Simulation summary

Compound & Case & Functional & Remark & Result \\
\hline
Sn on Ga's site with added H near the interface of amorphous Al2O3 on β-Ga2O3(-201) & β-Ga$_2$O$_3$, 2.3 Å from interface 1 & HSE06 & one site in one model; its depth differs with its charge & net spin moment, q = +2 0.00 Bohr magnetons \\
HfO$_2$(001) (monoclinic, clean surface) & ordered monolayer of the phosphonic acid C6H2F5O3P (R-PO(OH)2 → RPO3H* + H*, R = pentafluorophenyl, H* on a surface anion) & rev-vdW-DF2 & not checked against measurements; the surface may rebuild to a lower form; a small difference, which magnifies errors; at one density or more, protons moved, so the layer isn't quite the equation's product; at one density or more, includes a rearrangement of the surface; at one density or more, the reference surface relaxed to a lower form & ΔE per added molecule (1.90 → 2.53 molecules/nm², ΔE < 0 favorable) -3.1 eV \\
[La(NO$_3$)(OH)(H$_2$O)$_6$]⁺ cation in water & distorted dodecahedral, singlet, ligand bound by 1 O; ligand, in any protonation state: nitrate & ωB97M-V/SMD//B3LYP-D4 with no outer waters & - & Wiberg bond order of the La–O bond to the ligand 0.26; La-OH bond order (Wiberg) 0.54; minimum lanthanum–water Wiberg bond index 0.19; max. WBI(La–OH2) 0.25 \\
SrF$_2$(111) facet & reaction SrI* + F* + HI(g) → SrI2* + HF(g) at a top Sr atom (originally bonded to 7 F), 1.29 nm² supercell & r²SCAN+rVV10 & not checked against measurements; a state may be metastable & ΔE$_{rxn}$ for the ligand-uptake step -0.04 eV \\
SiH(CH3)3 adsorbed on Mo(110) precovered with 2.3 acac per nm² & 1.75 nm² cell, acac: acetylacetonate & rev-vdW-DF2 & the layer has a lower arrangement that the search missed & adsorbate net charge from Bader charge analysis -0.01 e; work-function difference between the surface with and without the adsorbate -0.08 eV; ω$_{max}$ of the adsorbate (harmonic) 3025 cm-1 \\
amorphous In-Zn-O with In:Zn = 2:1 & Zn atom (neighbours O at 1.94, 1.98, 1.98 and 2.01 Å; nearest metal In at 2.95 Å), sample 6, generated by quenching, no defect introduced & r²SCAN ΔSCF & not checked against measurements; a learned potential made the glass & Zn 2p core-level binding energy shift relative to the Zn average in the defect-free film 0.08 eV \\
Mo(110)/m-HfO$_2$(010)/Mo(110) MIM structure with 5.6 added oxygen atoms per nm² & O atom (bonded to 4 Hf at 2.12 to 2.21 Å; 2.6 Å from the defect's centre; 4.2 Å into the monoclinic HfO2(010) from the electrode's outer plane) at N on O's site (4.5 Å into the monoclinic HfO2(010) from the electrode's outer plane) in a stack & r²SCAN ΔSCF & atoms' shifts narrowly missed their lab check; one small model of the interface; the shift's zero is unsure by a few tenths of an eV & ΔE$_B$(O 1s) with respect to the mean E$_B$ 3 to 5.5 Å from the metal in monoclinic HfO$_2$(010) without the defect 0.11 eV \\
a-InGaZnO (In:Ga:Zn = 2:1:3) & Ga atom (bonded to 4 O at 1.84 to 1.90 Å), sample 5, generated by quenching, no defect introduced & r2SCAN & such values missed their lab check; a learned potential made the glass & ⁷¹Ga quadrupole coupling constant (C_Q) -12.3 MHz; EFG tensor asymmetry 0.60 \\